| crystal | case | method | remark | shortest bond length between an Br atom of the adsorbate and an Al atom of the surface [Å] | min. d(H···F), H-bond with the adsorbed molecule's Br-H as the donor [Å] | largest Δr(Br–H) upon adsorption [Å] |
|---|---|---|---|---|---|---|
| HBr on AlN(0001) with 0.75 F per top Al atom | molecular adsorbate, areal density 1.00 nm⁻² | r2SCAN+rVV10 | the slab has an unscreened polarization field; at best metastable, as a reacted form is lower in r2SCAN+rVV10; a bond of the surface opens | 2.46 | 1.54 | 0.085 |